Crystal; Space group; System; Theory; Result
Nb2WC2; R3m; -; DFT-PBEsol; "basal-plane ρλ 9.233 10⁻¹⁶ Ω m²; ρ_0λ along c 7.064 10⁻¹⁶ Ω m²; Hill-averaged Poisson ratio 0.279; longitudinal sound speed in the polycrystalline material 6.803 km s⁻¹; polycrystalline transverse sound velocity 3.766 km s⁻¹; Debye temperature from elastic wave velocities 542.4 K"
3C-metallic silver; -; (111) in-plane biaxial strain of +1.5%; optB86b-vdW; "basal-plane ρλ 8.616 10⁻¹⁶ Ω m²; ρ_0λ along c 8.405 10⁻¹⁶ Ω m²; E(ε) − E(0) 3.808 meV/atom; avg. in-plane stress (+ = tension) 2.477 GPa"
SrYAg2; P4/mmm; -; DFT-PBEsol; "basal-plane ρλ 11.08 10⁻¹⁶ Ω m²; ρ_0λ along c 13.28 10⁻¹⁶ Ω m²; Hill-averaged Poisson ratio 0.294; longitudinal sound speed in the polycrystalline material 3.501 km s⁻¹; polycrystalline transverse sound velocity 1.891 km s⁻¹; Debye temperature from elastic wave velocities 213.3 K"
L10 TiIr; -; -; optB88-vdW; "basal-plane ρλ 6.967 10⁻¹⁶ Ω m²; ρ_0λ along c 5.232 10⁻¹⁶ Ω m²"
ordered In0.5Ga0.5As0.5Sb0.5; P4mm; (001) in-plane biaxial strain of +0.75%; DFT-PBEsol; "basal-plane ρλ 10.93 10⁻¹⁶ Ω m²; ρ_0λ along c 49.63 10⁻¹⁶ Ω m²; E(ε) − E(0) 0.745 meV/atom; avg. in-plane stress (+ = tension) 0.675 GPa"
NiAs-type titanium monoarsenide; -; -; DFT-r2SCAN; "basal-plane ρλ 18.00 10⁻¹⁶ Ω m²; ρ_0λ along c 9.088 10⁻¹⁶ Ω m²"
AgNi2Sn; P4/mmm; -; DFT-r2SCAN; "basal-plane ρλ 10.07 10⁻¹⁶ Ω m²; ρ_0λ along c 9.669 10⁻¹⁶ Ω m²"
fluorite-type nickel disilicide; -; (111) in-plane biaxial strain of +1.2%; DFT (LDA); "basal-plane ρλ 11.86 10⁻¹⁶ Ω m²; ρ_0λ along c 13.24 10⁻¹⁶ Ω m²; E(ε) − E(0) 3.307 meV/atom; avg. in-plane stress (+ = tension) 3.401 GPa"
IrPd2Zn; I4/mmm; -; DFT-r2SCAN; "basal-plane ρλ 8.218 10⁻¹⁶ Ω m²; ρ_0λ along c 16.07 10⁻¹⁶ Ω m²"
fcc copper; -; uniaxially strained by -2% along [001]; r²SCAN+D3(BJ)-ATM; "basal-plane ρλ 6.476 10⁻¹⁶ Ω m²; ρ_0λ along c 6.565 10⁻¹⁶ Ω m²; E(ε) − E(0) 0.693 meV/atom; σ (uniaxial, tension positive) -1.153 GPa"
TiAuAl; P-6m2; -; DFT-r2SCAN; "basal-plane ρλ 18.45 10⁻¹⁶ Ω m²; ρ_0λ along c 8.541 10⁻¹⁶ Ω m²"
fcc aluminium; -; uniaxially strained by -2.4% along [111]; OFR2; "basal-plane ρλ 5.056 10⁻¹⁶ Ω m²; ρ_0λ along c 5.483 10⁻¹⁶ Ω m²"
Sc2IrAg; P4/mmm; -; DFT-r2SCAN; "basal-plane ρλ 15.92 10⁻¹⁶ Ω m²; ρ_0λ along c 9.665 10⁻¹⁶ Ω m²"
TaAu2; I4/mmm; -; DFT-PBEsol; "basal-plane ρλ 12.34 10⁻¹⁶ Ω m²; ρ_0λ along c 12.11 10⁻¹⁶ Ω m²"
fcc iridium; -; +1.6% equibiaxial strain in (111), other strain components zero; vdW-DF2; "basal-plane ρλ 3.951 10⁻¹⁶ Ω m²; ρ_0λ along c 4.086 10⁻¹⁶ Ω m²; E(ε) − E(0) 15.14 meV/atom; avg. in-plane stress (+ = tension) 9.214 GPa"
MoAlB4; P6/mmm; -; DFT-PBEsol; "basal-plane ρλ 8.653 10⁻¹⁶ Ω m²; ρ_0λ along c 8.329 10⁻¹⁶ Ω m²; Hill-averaged Poisson ratio 0.251; longitudinal sound speed in the polycrystalline material 8.951 km s⁻¹; polycrystalline transverse sound velocity 5.164 km s⁻¹; Debye temperature from elastic wave velocities 835.3 K"
YCuAu4; R3m; -; DFT-PBEsol; "basal-plane ρλ 20.84 10⁻¹⁶ Ω m²; ρ_0λ along c 19.41 10⁻¹⁶ Ω m²; Hill-averaged Poisson ratio 0.383; longitudinal sound speed in the polycrystalline material 3.616 km s⁻¹; polycrystalline transverse sound velocity 1.576 km s⁻¹; Debye temperature from elastic wave velocities 203.2 K"
Rh2In3; P-3m1; -; DFT-PBEsol; "basal-plane ρλ 9.191 10⁻¹⁶ Ω m²; ρ_0λ along c 12.17 10⁻¹⁶ Ω m²; Hill-averaged Poisson ratio 0.339; longitudinal sound speed in the polycrystalline material 4.494 km s⁻¹; polycrystalline transverse sound velocity 2.220 km s⁻¹; Debye temperature from elastic wave velocities 278.7 K"
La2ZrN3; P-3m1; -; DFT-PBEsol; "basal-plane ρλ 16.22 10⁻¹⁶ Ω m²; ρ_0λ along c 17.44 10⁻¹⁶ Ω m²; Hill-averaged Poisson ratio 0.263; longitudinal sound speed in the polycrystalline material 6.346 km s⁻¹; polycrystalline transverse sound velocity 3.600 km s⁻¹; Debye temperature from elastic wave velocities 478.8 K"
AgCd; P4/mmm; -; DFT-PBEsol; "basal-plane ρλ 8.762 10⁻¹⁶ Ω m²; ρ_0λ along c 8.803 10⁻¹⁶ Ω m²"
MgYSn2; I4/mmm; -; DFT-r2SCAN; "basal-plane ρλ 13.51 10⁻¹⁶ Ω m²; ρ_0λ along c 13.08 10⁻¹⁶ Ω m²"
YAuP2; I-4m2; -; DFT-PBEsol; "basal-plane ρλ 27.35 10⁻¹⁶ Ω m²; ρ_0λ along c 30.80 10⁻¹⁶ Ω m²"
Hf4RhPd; P4/mmm; -; DFT-PBEsol; "basal-plane ρλ 11.19 10⁻¹⁶ Ω m²; ρ_0λ along c 14.03 10⁻¹⁶ Ω m²; Hill-averaged Poisson ratio 0.329; longitudinal sound speed in the polycrystalline material 4.108 km s⁻¹; polycrystalline transverse sound velocity 2.075 km s⁻¹; Debye temperature from elastic wave velocities 261.9 K"
MoNiGa; I4mm; constrained to the TaNiGa lattice; DFT-PBEsol; "basal-plane ρλ 8.809 10⁻¹⁶ Ω m²; ρ_0λ along c 15.06 10⁻¹⁶ Ω m²"